Task: estimate the PET-OMat-S (machine-learned potential) result for the Li_Cd defect in CdSiO3 (space group R32, rhombohedral) (1-in-8 replacement).
Answer: substitution energy -2.21 eV

Q: What does SevenNet-0 (machine-learned potential) give for the O_N defect (next to 2 Hf and 4 Ti) in ordered Hf0.2Ti0.8N (space group C2/m, monoclinic) (1-in-15 replacement)?
A: The substitution energy is -1.48 eV.

Task: estimate the r2SCAN meta-GGA result for the Sb_Sn defect (next to 4 Ge) in Sn3CGe2 (space group P3m1, trigonal) (1-in-12 replacement) (remark: doubtful: it includes the strain energy of another functional's geometry).
Answer: substitution energy 0.32 eV

Task: estimate the DFT-LDA result for Y substituting for Zr in rock-salt ZrC (space group Fm-3m) (1 in 16) (remark: doubtful: it includes the strain energy of another functional's geometry).
Answer: substitution energy 1.81 eV

Q: What does PET-OMAD-S (machine-learned potential) give for the P_C defect (next to 3 Nb and 1 Si) in NbSiC2 (space group P6_3mc, hexagonal) (1-in-16 replacement)?
A: The substitution energy is 0.13 eV.

Q: What does r2SCAN meta-GGA give for Ge substituting for Ga in monoclinic InGaO3 (space group C2/m) (1 in 6) (remark: doubtful: it includes the strain energy of another functional's geometry)?
A: The substitution energy is 1.87 eV.

Task: estimate the GGA-PBEsol result for the O_C defect in Ti2CrCN2 (space group P-3m1, trigonal) (1-in-4 replacement).
Answer: substitution energy -3.67 eV

Task: estimate the revPBE+D3(BJ) result for the Pb_Ga defect in GaAlAsSb (space group Pmm2, orthorhombic) (1-in-8 replacement) (remark: doubtful: it includes the strain energy of another functional's geometry).
Answer: substitution energy 1.24 eV

Q: What does GGA-PBE give for Si substituting for In (site 3 of 6) in In3As2Sb (space group Pm) (1 in 12) (remark: doubtful)?
A: The substitution energy is 1.08 eV.

Q: What does MACE-MPA-0 (machine-learned potential) give for the Sb_S defect in In3GaSe3S (space group P3m1, trigonal) (-3% biaxial strain in the (0001) plane (indexed on the ordered cell), 1 in 4) (remark: doubtful: it includes the strain energy of another functional's geometry)?
A: The substitution energy is 1.64 eV.

Q: What does GGA-PBEsol give for the O_N defect (next to 2 Hf and 4 Zr) in ordered Hf0.5Zr0.5N (space group P4/mmm, tetragonal) (+1% (001) epitaxial strain, dopant fraction 1/16)?
A: The substitution energy is -1.26 eV.

Q: What does DFT-LDA give for the Zr_Hf defect (3-fold site) in Hf8C5 (space group R-3m, rhombohedral) (1-in-16 replacement) (remark: doubtful: it includes the strain energy of another functional's geometry)?
A: The substitution energy is 0.08 eV.